DFT results

According to r2SCAN+U+rVV10 shifted to the HSE06 gap, InVBF<sub>6</sub> (P1, triclinic) has an onset of direct absorption at 1 per μm of 3.92 eV, a calculated onset above band gap of 0.46 eV, an onset of direct absorption at 10 per μm of 5.24 eV, a direct absorption at 589 nm of 0.00 per μm and an efficiency of an ideal solar cell 0.5 μm thick by direct absorption of 0.3 %.

According to DFT-r2SCAN, Pd<sub>6</sub>MgY (P4/mmm, tetragonal) has an elastic constant (C11) of 168 GPa, an elastic constant (C12) of 119 GPa, an elastic constant (C13) of 126 GPa, an elastic constant (C33) of 164 GPa, an elastic constant (C44) of 71.7 GPa and an elastic constant (C66) of 65.0 GPa.